Crystal, Space group, System, Method, Remark, Result
Mo(110) (clean surface), -, "reaction SiMe3(NHSiMe3) → SiMe3* + NHSiMe3* (SiMe3(NHSiMe3) = hexamethyldisilazane), surface cell area 1.12 nm²", rev-vdW-DF2//r2SCAN+rVV10, not checked against measurements, ΔE_rxn (separated reactants → adsorbed products) -2.16 eV
molecular N2 interstitial defect in amorphous InZnO (In/Zn = 5/1), -, "next to a void, where at charge 0 it settles as molecular N2, one N forming a 2.53 Å bond to In and the other lacking metal bonds, Fermi level at the bottom of the conduction band, N2 gas as the reference state", DD-PBE0, a learned potential made the glass; not checked against measurements; without dispersion; one site in one model, formation energy of the defect in the 0 charge state 1.23 eV
OH-terminated amorphous SiO2 (4.1 OH nm⁻²), -, "(cyclopentadienyl)tris(dimethylamido)hafnium adsorbed on a full inhibitor layer of acetic acid (bound by AcOH + OH* → C2H3O2* + H2O; 3.4 per nm²), less one molecule per cell,, surface cell area 1.45 nm²", HSE06-D3(BJ)//r2SCAN+rVV10, not checked against measurements; one patch of a glass that a learned potential made; the slab has a lower form, molecular adsorption energy (negative if bound) -0.97 eV
isolated slab with 6 metal-atom layers built from bulk ferroelectric Pca21 Hf0.5Zr0.5O2 in the (001) orientation, -, "each surface loses 1 O per 26 Å² cell and gains 2 Cl per atom lost, polar direction c, Hf and Zr ordered in alternate layers, face polarities refer to the film as cut", r2SCAN on r2SCAN+rVV10 geometries, "not checked against measurements; the film left that phase as it relaxed, and what it became depends on the search; rough, as the bare film leaves this phase", "reaction energy relative to the bare film per O replaced by 2 Cl, consuming HCl and releasing H2O (negative if favorable) -0.803 eV"
gaseous Ti(NHMe)4, -, name: tetrakis(methylamido)titanium, ωB97M-V//ωB97X-D3(BJ), -, contribution of titanium 3d atomic orbitals to the molecular orbital holding the excess electron in the relaxed anion 89 %; contribution of hydrogen 1s atomic orbitals to the molecular orbital holding the excess electron in the relaxed anion 4 %; added-electron orbital character not attributable to occupied free-atom shells (geometry-optimized anion) 5 %; root-mean-square (RMS) radius of the orbital occupied by the extra electron in the geometry-optimized anion 1.2 Å
Cu2O(100) with 5.6 bridging OH per nm² (a model of copper's native oxide), -, "reaction CoCp(CO)2 → Co(C5H5)(CO)* + CO (CoCp(CO)2 = dicarbonyl(cyclopentadienyl)cobalt), 1.43 nm² cell, gas at 10 Pa", transition-state theory on HSE06-D3(BJ)//r2SCAN+rVV10, r2SCAN+rVV10 missed its lab check on sticking probabilities; a structure isn't fully relaxed, "log10 of net reaction events per site per second at 150 °C, disregarding competing reactions -8.3; log10 of net reaction events per site per second at 250 °C, disregarding competing reactions -7.0; log10 of net reaction events per site per second at 350 °C, disregarding competing reactions -6.0; log10 of net reaction events per site per second at 450 °C, disregarding competing reactions -5.3"
isolated system of one neutral nickel atom and one neutral platinum atom, -, "lowest-energy state found, with respect to the isolated atoms", scalar-relativistic MP2, "not checked against measurements; lacks spin-orbit coupling, which matters here", two-body interaction energy at 1 Å separation 153.3 eV; two-body interaction energy at 1.1 Å separation 92.81 eV; two-body interaction energy at 1.2 Å separation 56.01 eV; two-body interaction energy at 1.3 Å separation 33.35 eV; two-body interaction energy at 1.4 Å separation 19.21 eV; two-body interaction energy at 1.6 Å separation 6.251 eV
Co(C2H4)Cl* → CoCl* + C2H4* on Al/Co-terminated CoAl(110), -, -, r2SCAN+rVV10//rev-vdW-DF2, "the same calculation in rev-vdW-DF2 missed its lab check; the energy of spin polarization is rev-vdW-DF2's; may be too high, as its change with spin is borrowed; the slab's lower magnetic state isn't used", energy barrier for the surface reaction from the adsorbed initial state 0.64 eV
the reaction MoF5* → MoF4* + F* on Si-terminated Mo3Si(110), -, -, rev-vdW-DF2, this method puts whole depositions too far uphill; a bond is so stretched that an adsorbate may be little more than its pieces, energy of reaction with all species adsorbed separately -0.73 eV
tetragonal intermetallic Ru2Al3, No. 139, -, RPBE + defect scattering theory, not checked against measurements, "ρ_0 per at.% excess Ru (dilute limit, Ru_Al antisite, Wyckoff position 2a) 61.3 μΩ·cm; residual resistivity per at.% excess Al in the dilute limit, with Al_Ru antisite defects 44.7 μΩ·cm"
amorphous Si3N4 with 4.3 NH2 and 4.3 NH per nm², -, "ethanol adsorbed, 1.16 nm² cell", HSE06-D3(BJ)//r2SCAN+rVV10, not checked against measurements; one patch of a glass that a learned potential made; the slab has a lower form, molecular adsorption energy (negative if bound) -0.88 eV
GaAs (gallium arsenide), -, "P–vacancy pair moving on the As sublattice, path: the lowest for long-range travel, charge -1", HSE06, the same calculation in r2SCAN missed its lab check, "migration volume (positive if pressure raises the barrier) 10.3 Å³; minimum ∂E_m/∂ε_biax over orientations, (001) plane, tensile strain positive -179 meV/%; dE_m/dε for in-plane biaxial strain, (001) plane (ε > 0 in tension, max. over orientations) 103 meV/%; (∂E_m/∂ε)_min over orientations, uniaxial stress along [110], tension positive -118 meV/%; max. dE_m/dε over orientations (uniaxial stress ∥ [110], tensile ε > 0) 106 meV/%"
"vacancy-compensated Zn-doped wurtzite Al0.67Sc0.33N (Zn on 12.5% of cation sites, vacancies on 4.17% of N sites)", -, "fully relaxed Al26Sc16Zn6N46 supercell, one special quasi-random structure", HSE06, -, "longitudinal bulk acoustic wave velocity along the c axis, open circuit 7.96 km s⁻¹"
hexagonal TaSi2 (tantalum silicide), No. 180, "W substituting for Si (WSi), rich limits from the elemental reference phases or the onset of spontaneous vacancy formation, neglecting secondary compound phases", r²SCAN, not checked against measurements, "solution energy of W under Ta-rich conditions, relative to bulk W 1.95 eV; solution energy of W under Si-rich conditions, relative to bulk W 2.64 eV"
monoclinic InGaZnO4 (indium gallium zinc oxide), No. 10, "Hf substituting for In complexed with an In vacancy defect (HfIn–VIn), Ga and Zn ordered in rows, charge -1, spin 1/2, on the In site with 6 O at a mean 2.19 Å and the In site with 6 O at a mean 2.19 Å, about C1 symmetry, nucleus: O with 1 Zn at 2.02 Å and 2 In at 2.23 Å, with the most spin", HSE06, -, ¹⁷O A-tensor eigenvalue of smallest magnitude 82.1 MHz; principal component of A(¹⁷O) with the second-largest magnitude 83.0 MHz; oxygen-17 hyperfine interaction tensor eigenvalue farthest from zero -316 MHz; core-polarization contribution to the ¹⁷O isotropic hyperfine coupling constant 114 MHz
a 4-atom Ag cluster on bare GaN(10-10), -, unreacted with the surface, r2SCAN+rVV10, this method missed its lab check, energy of the heaped or upright form less the flat-lying form 0.52 eV
elementary step CH3NHC* → CH3NC* + H* on the Si-terminated (011) surface of MnP-type RhSi (axes b < a < c), -, -, optB88-vdW//rev-vdW-DF2, the same calculation in rev-vdW-DF2 missed its lab check, energy barrier for the surface reaction from the adsorbed initial state 1.05 eV
the reaction CH2C(O)CHC(CH2)O* → CH2CCHC(CH2)O* + O* on Sc/Si-terminated ScSi(010) (axes c < a < b), -, -, harmonic transition-state theory on r2SCAN+rVV10//rev-vdW-DF2, the same calculation in rev-vdW-DF2 missed its lab check on barriers; the program warned about an electronic state, "log10(k_rev/s⁻¹) at 300 °C, per site at unit coverages -2.5"
bare Cu(111), -, "ordered monolayer of the alkyne C20H38 (R-C≡CH → RCC* + ½ H2, R = octadecyl), 4.55 molecules per nm², 1 per cell", optB88-vdW on rev-vdW-DF2 geometries, not checked against measurements; noisy by about 0.05 eV, bare-substrate work function 5.08 eV
alpha-Al2O3, -, "Rh substituting for Al (RhAl), net spin moment: 2 μB for charge +2, 1 μB for charge +1", HSE06, "such barriers missed their lab check, and real ones can be far lower", "height of the crossing point above the initial-state minimum in the configuration coordinate diagram, hole capture at q = +1 0.08 eV; Marcus barrier for hole capture in charge state +1 0.08 eV"
AlHCp adsorbed on Al/Sc-terminated Al3Sc(111), -, -, r2SCAN+rVV10//rev-vdW-DF2, the same calculation in rev-vdW-DF2 missed its lab check, "formation energy relative to Al(s), CH4(g) and H2(g) 5.35 eV"
gaseous ZnClBr, -, name: bromochlorozinc, binary-encounter-Bethe (BEB) theory on Hartree-Fock orbitals with an ωB97M-V threshold, not checked against measurements, Maxwellian electron-impact ionization rate coefficient at T_e = 2 eV 2.2e-16 m³/s; Maxwellian electron-impact ionization rate coefficient at T_e = 3 eV 2e-15 m³/s; Maxwellian electron-impact ionization rate coefficient at T_e = 5 eV 1.4e-14 m³/s; Maxwellian electron-impact ionization rate coefficient at T_e = 10 eV 7.1e-14 m³/s
W(110) (clean surface), -, "reaction Ta(NtBu)(NMe2)3 → Ta(NtBu)(NMe2)2* + NMe2* (Ta(NtBu)(NMe2)3 = (tert-butylimido)tris(dimethylamido)tantalum) at a full inhibitor layer of butanethiol (bound by BuSH → C4H9* + S* + ½ H2; 2.7 per nm²), surface cell area 1.48 nm²", r2SCAN+rVV10, "the inhibitors move aside, over an unknown barrier", reacting Ta-N distance at the transition state 3.10 Å; reacting N-W distance at the transition state 2.11 Å
B3-type GaN with Sc at 8.33% cation-site occupancy, -, "fully relaxed Ga44Sc4N48 supercell, one special quasi-random structure", r2SCAN+rVV10, -, average AIM (Bader) charge of Ga 1.65 e; average AIM (Bader) charge of Sc 1.89 e; average AIM (Bader) charge of N -1.67 e
"polar orthorhombic Hf0.75Zr0.25O2 (S.G. 29, Pca21), 3.12% O site vacancies, uncompensated", -, "unstressed, one Hf24Zr8O62 SQS, uniform polarization inversion, SA-type oxygen displacement across the cation planes, Pbcm structure on the path", PBEsol, not checked against measurements, "transition-state energy for polarization switching, relative to the initial polar state 140.0 meV per formula unit; total energy change on polarization reversal with the dopant configuration frozen 1.2 meV per formula unit; P_s along c (ΔP/2) 66.0 μC/cm2"
C2H2* → 2 CH* on N-precovered Rh(111) (4.0 N/nm²), -, supercell area of 1.01 nm², harmonic transition-state theory on rev-vdW-DF2, this method missed its lab check on clean surfaces' barriers; the saddle has no imaginary mode on a rigid slab; DFT didn't follow the whole path, "log₁₀ of the forward rate constant k_f (s⁻¹) at 200 °C 6.4; log₁₀ of the forward rate constant k_f (s⁻¹) at 300 °C 7.5; log₁₀ of the forward rate constant k_f (s⁻¹) at 400 °C 8.3; log10(k_rev/s⁻¹) at 300 °C, per site at unit coverages 5.9"
a-InGaZnO (In:Ga:Zn = 2:1:1), -, "O atom (bonded to 3 In; 3.03 Å from the defect) at an O vacancy holding one H (charge +1; as H on metal; the missing O was bonded to 3 In and 1 Ga; nearest metals In at 2.0 Å, Ga at 2.0 Å, In at 2.7 Å, In at 3.3 Å and Ga at 3.6 Å)", LAK on r2SCAN geometries, such values missed their lab check; a learned potential made the glass, ¹⁷O C_Q 4.80 MHz
hydroxylated monoclinic ZrO2 (-111) surface with a bridging OH density of 4.5 nm⁻², -, "reaction [C2H3O2]* + MoCl5 → Cl* + [C2H3O2]MoCl4* at a full inhibitor layer of acetic acid (bound by AcOH + OH* → C2H3O2* + H2O; 4.5 per nm²), less one molecule per cell,, 1.33 nm² surface unit cell, gas-phase pressure of 10 Pa", transition-state theory on r2SCAN+rVV10, "not checked against measurements; from a constrained structure, not a true saddle; in the adsorbed product the ligand only bridges to the surface; the product can fall back, so it assumes a further step that takes 1 s; the true top may be higher; with estimated vibrations", "log10 of net reaction events per site per second at 250 °C, disregarding competing reactions -3.8; log10 of net reaction events per site per second at 400 °C, disregarding competing reactions -6.1; log10 of net reaction events per site per second at 550 °C, disregarding competing reactions -7.5"
a free-standing (101) film of 8 cation layers cut from polar orthorhombic (Pca21) HfO2, -, "polar axis c, with 1 NH3 taken up on each face per 36 Å² cell", r2SCAN+rVV10, not checked against measurements; it may have no barrier to the lower form; only metastable, ECoN in cation layer 1 (numbered from the positive face of the polarization) 5.9; ECoN in cation layer 2 (numbered from the positive face of the polarization) 6.4; ECoN in cation layer 3 (numbered from the positive face of the polarization) 6.7; ECoN in cation layer 4 (numbered from the positive face of the polarization) 6.6; ECoN in cation layer 5 (numbered from the positive face of the polarization) 6.4; ECoN in cation layer 6 (numbered from the positive face of the polarization) 6.5
Ga3≡N• dangling bond near the SiO2/polar GaN interfaces, -, "0.9 Å into the GaN from interface 2, the N face, (000-1), of GaN against SiO2, total charge 0, reaction: N• + H2 → N-H + H", RPBE, one path at one site in one model; a higher saddle may be missing; not checked against measurements, apparent reaction barrier measured from the isolated neutral dangling bond and gaseous H2 1.55 eV
amorphous Ga-Zn-O with Ga:Zn = 1:1, -, "O atom (bonded to 1 Ga and 2 Zn; to 2 Ga and 1 Zn without the defect; 1.51 Å from the defect) at interstitial H (charge -1; as a hydroxyl; nearest metals Ga at 2.2 Å, Ga at 2.4 Å, Zn at 2.4 Å, Zn at 2.6 Å and Zn at 2.7 Å)", LAK on r2SCAN geometries, "such values missed their lab check; a learned potential made the glass; metals trap two of the electrons, and in HSE06 such forms are almost never as stable as charge +1; includes a lasting rearrangement of the glass", ¹⁷O C_Q -2.79 MHz
"the a fault with a vector of about [0.58 -0.66 0.5], which began as the Rh-rich antiphase boundary on (2 1 0) with displacement vector 1/2[1 -1 1] in CsCl-type RhAl", -, -, PBEsol + Landauer transport, the same calculation in r2SCAN missed its lab check on pure metals' clean boundaries; it slid to another displacement vector as it relaxed, RA product 1.33 fΩ m²; mean probability of electron backscattering at the interface 37.3 %; Landauer–Büttiker conductance per unit area 0.2803 ×10¹⁵ S/m²